crystal; method; remark; Cu–V pair migration energy along [1-10] (Ir sites) [eV]; Cu–V pair migration energy along [11-4] (Ir sites) [eV]; energy barrier for Cu interstitial or interstitialcy migration along [1-10] [eV]; energy barrier for Cu interstitial or interstitialcy migration along [11-4] [eV]
Cu in fcc Ir: grain-boundary diffusion, Σ9 (221)[1-10] symmetric tilt; PBEsol; the same calculation in r2SCAN missed its lab check; 1.46; 1.59; 1.24; 3.37